elementary step CH$_3$C(CH)(O)O* + * → CH$_3$C(C)(O)O* + H* on Ir(100) by harmonic transition-state theory on optB88-vdW//rev-vdW-DF2 (remark: the same calculation in rev-vdW-DF2 missed its lab check on barriers) => log10 of the forward rate constant in s⁻¹ at 200 °C 5.7, log10 of the forward rate constant in s⁻¹ at 300 °C 7.1, log10 of the forward rate constant in s⁻¹ at 400 °C 8.0, lg(k$_{rev}$/s⁻¹) at 300 °C, site-normalised, unit coverages 7.0
reaction NiCl2* + Si* → NiCl* + SiCl* on Ni-terminated δ-Ni2Si(100) (axes b < a < c) precovered with 13.4 Si per nm², 1.05 nm² cell by harmonic transition-state theory on optB88-vdW//rev-vdW-DF2 (remark: the same calculation in rev-vdW-DF2 missed its lab check on clean surfaces' barriers; the surface itself rearranges; it may split as it lands; the barrier may be too low, as DFT didn't follow the whole path; may be too fast, as any rise to the separated fragments isn't counted) => log10 k$_{fwd}$ (s⁻¹ per site, unit coverages) at 200 °C 10.0, log10 k$_{fwd}$ (s⁻¹ per site, unit coverages) at 300 °C 10.4, log10 k$_{fwd}$ (s⁻¹ per site, unit coverages) at 400 °C 10.7
N(CH$_3$)$_3$ transfer from adsorbed AlH$_2$(N(CH$_3$)$_3$) to the Pt(111) surface (leaving adsorbed AlH$_2$) by harmonic transition-state theory on r²SCAN+rVV10//rev-vdW-DF2 (remark: the same calculation in rev-vdW-DF2 missed its lab check on barriers; a pose with a barely broken bond is lower; the path may rise further; only an estimate, as no saddle converged; further bonds break past the saddle) => log10 of the forward rate constant in s⁻¹ at 200 °C 9.7, log10 of the forward rate constant in s⁻¹ at 300 °C 10.2, log10 of the forward rate constant in s⁻¹ at 400 °C 10.5
*SiClF$_3$ → *SiClF$_2$ + *F on the Si/Ti-terminated Ti$_5$Si$_3$(0001) facet by harmonic transition-state theory on optB88-vdW//rev-vdW-DF2 (remark: the same calculation in rev-vdW-DF2 missed its lab check on barriers; the program warned about an electronic state; the barrier may be too low, as DFT didn't follow the whole path) => log10 of the forward rate constant in s⁻¹ at 200 °C 11.8, log10 of the forward rate constant in s⁻¹ at 300 °C 12.0, log10 of the forward rate constant in s⁻¹ at 400 °C 12.2, lg(k$_{rev}$/s⁻¹) at 300 °C, site-normalised, unit coverages -0.8, log10 of the reaction probability per gas-surface collision at 300 °C 0.0
the reaction MoOCl3* → MoOCl2* + Cl* on Mo(110) precovered with 7.1 CH3 per nm², 1.12 nm² cell by harmonic transition-state theory on optB88-vdW//rev-vdW-DF2 (remark: the same calculation in rev-vdW-DF2 missed its lab check on clean surfaces' barriers; the layer rearranges into a higher form than its reference, and a lower one may exist; the barrier may be too high, as the path starts above the reactants' lowest state; the saddle has no imaginary mode on a rigid slab; an earlier saddle may be higher; may be too fast, as any rise to the separated fragments isn't counted) => log10 of the forward rate constant in s⁻¹ at 200 °C 1.1, log10 of the forward rate constant in s⁻¹ at 300 °C 3.1, log10 of the forward rate constant in s⁻¹ at 400 °C 4.6
formation of cyclo[C(CH$_2$CH$_3$)CH$_2$CH$_2$CH$_2$CH]* and H* from cyclo[C(CH$_2$CH$_3$)CH$_2$CH$_2$CH$_2$CH$_2$]* on the CoSi$_2$(110) facet with Co/Si termination by harmonic transition-state theory on optB88-vdW//rev-vdW-DF2 (remark: the same calculation in rev-vdW-DF2 missed its lab check on barriers) => log10 of the forward rate constant in s⁻¹ at 200 °C 6.6, log10 of the forward rate constant in s⁻¹ at 300 °C 7.7, log10 of the forward rate constant in s⁻¹ at 400 °C 8.5, lg(k$_{rev}$/s⁻¹) at 300 °C, site-normalised, unit coverages 5.8
reaction Ni(iPr-amd)2* → Ni(CH3CH(CH3)NC(CH2)NCH(CH3)CH3)(iPr-amd)* + H* on Ni/Si-terminated NiSi(111) precovered with 7.8 Ni per nm², 1.54 nm² cell, iPr-amd: N,N'-diisopropylacetamidinate by harmonic transition-state theory on rev-vdW-DF2 (remark: this method missed its lab check on clean surfaces' barriers; the surface itself rearranges; close to its periodic image, so may depend on the cell's size; may be too fast, as any rise to the separated fragments isn't counted) => log10 of the forward rate constant in s⁻¹ at 200 °C 6.9, log10 of the forward rate constant in s⁻¹ at 300 °C 7.9, log10 of the forward rate constant in s⁻¹ at 400 °C 8.6, log10 of the reaction probability per gas-surface collision at 300 °C 0.0
*CH$_3$NC(CH$_3$)NCH$_2$ → *CH$_3$NC(CH$_3$)NCH + *H on the Al/Ru-terminated RuAl(110) facet by harmonic transition-state theory on optB88-vdW//rev-vdW-DF2 (remark: the same calculation in rev-vdW-DF2 missed its lab check on barriers) => log10 of the forward rate constant in s⁻¹ at 200 °C 12.7, log10 of the forward rate constant in s⁻¹ at 300 °C 12.8, log10 of the forward rate constant in s⁻¹ at 400 °C 12.9, lg(k$_{rev}$/s⁻¹) at 300 °C, site-normalised, unit coverages 7.6, log10 of the reaction probability per gas-surface collision at 300 °C 0.0
the reaction Sc(acac)3* → Sc(acac)2* + acac* on Al/Sc-terminated Al3Sc(111) precovered with 10.3 Sc per nm², 2.03 nm² cell, acac: acetylacetonate by harmonic transition-state theory on optB88-vdW//rev-vdW-DF2 (remark: the same calculation in rev-vdW-DF2 missed its lab check on clean surfaces' barriers; the surface itself rearranges; it may split as it lands; the saddle has no imaginary mode on a rigid slab; may be too fast, as any rise to the separated fragments isn't counted) => log10 of the forward rate constant in s⁻¹ at 200 °C 9.3, log10 of the forward rate constant in s⁻¹ at 300 °C 10.0, log10 of the forward rate constant in s⁻¹ at 400 °C 10.5
reaction cod* → cyclo[CCH2CH2CHCHCH2CH2CH]* + H* on Al/Cu-terminated θ-CuAl2(101), cod: 1,5-cyclooctadiene by harmonic transition-state theory on RPBE//rev-vdW-DF2 (remark: the reactant is unbound in this method, so this means little) => log10 of the forward rate constant in s⁻¹ at 200 °C -0.9, log10 of the forward rate constant in s⁻¹ at 300 °C 1.3, log10 of the forward rate constant in s⁻¹ at 400 °C 2.8
AlClF(a) → AlF(a) + Cl(a) on the Al-terminated (10-11) face of Ni$_2$Al$_3$ by harmonic transition-state theory on r²SCAN+rVV10//rev-vdW-DF2 (remark: the same calculation in rev-vdW-DF2 missed its lab check on barriers) => log10 of the forward rate constant in s⁻¹ at 200 °C 9.9, log10 of the forward rate constant in s⁻¹ at 300 °C 10.4, log10 of the forward rate constant in s⁻¹ at 400 °C 10.7, lg(k$_{rev}$/s⁻¹) at 300 °C, site-normalised, unit coverages 6.5
elementary step Si(CH$_3$)$_3$(N(C(CH$_3$)(NCH$_3$))(CH$_3$))(ads) → Me-amd(ads) + Si(CH$_3$)$_3$(ads) on the Co(0001) surface, Me-amd: N,N'-dimethylacetamidinate by harmonic transition-state theory on optB88-vdW//rev-vdW-DF2 (remark: the same calculation in rev-vdW-DF2 missed its lab check on barriers) => log10 of the forward rate constant in s⁻¹ at 200 °C 2.3, log10 of the forward rate constant in s⁻¹ at 300 °C 4.1, log10 of the forward rate constant in s⁻¹ at 400 °C 5.3, lg(k$_{rev}$/s⁻¹) at 300 °C, site-normalised, unit coverages -3.1, log10 of the reaction probability per gas-surface collision at 300 °C -4.8